Q: What does r²SCAN give for Fe₃PtSi₄ in R3?
A: The largest spin moment on one atom is 0.851 μB.